- MnFe2Ni9 in No. 123, Li_Ni defect (site 4 of 4), 11.1% Li doping: DFT (PBEsol) unit-cell parameter a 3.533 angstrom, cell length c 10.29 angstrom, average distance from the dopant site to its 12 nearest neighbors 2.459 angstrom, per-atom volume change ΔV/V_0 0.221 %
- willemite-II Si3N4, O_N defect, 12.5% O doping: r2SCAN meta-GGA unit-cell parameter a 6.476 angstrom, average distance from the dopant site to its 3 nearest neighbors 1.810 angstrom, per-atom volume change ΔV/V_0 1.587 %